Calculated properties

rev-vdW-DF2 predicts that the band of the O-H stretch of weakly hydrogen-bonded OH bonded to Hf and Si (one mode per cell) at the reacting site after the step O-HfCl3* + iPrOH → O-HfCl2(OiPr)* + HCl (earlier: HfCl4 binds at O-H and loses Cl as HCl) on α-cristobalite SiO2(101) with 4.9 single silanols per nm² (1.6 nm² cell) (remark: such values missed their lab check in r2SCAN+rVV10; the product may have lower forms) has a harmonic vibrational wavenumber ν̃ of 3441 cm^-1.